At the HSE06 hybrid DFT level, monoclinic AsI4O12Rb in C2, #5 shows a computed band gap of 4.4 eV.

At the r2SCAN meta-GGA level, monoclinic silicon (Si) in C2/m, #12 shows a computed band gap of 0.4 eV. As measured, Si (diamond, Fd-3m) has a band gap of 1.11 eV (298 K).

According to GGA-PBEsol, orthorhombic GePtTe in Pca2_1, #29 (remark: doubtful: the gap is so narrow that the bands may be crossed or inverted) has a computed band gap of 0.0 eV.

At the r2SCAN meta-GGA level, C40 TaSi2 in P6422 (-1% uniaxial strain along [11-20]) shows a computed band gap of 0.0 eV. Experimentally, unstrained TaSi2 (P6222) has a band gap of 0 eV (a metal, no gap).

According to HSE06 hybrid DFT, monoclinic Pt2Se6Ti in C2/m, #12 (constrained to the ZrPt2Se6 lattice) has a computed band gap of 0.9 eV.

According to HSE06 hybrid DFT, rhombohedral Pb3Te5Zn2 in R-3m, #166 has a computed band gap of 0.0 eV.

According to HSE06 hybrid DFT, triclinic AlGaSSeTe in P1, #1 (under biaxial strain of -1% in the (100) plane) has a computed band gap of 2.9 eV.

At the GGA-PBEsol level, tetragonal Ag3Y4Zn in P4/mmm, #123 (under biaxial strain of -1% in the (001) plane) shows a computed band gap of 0.0 eV.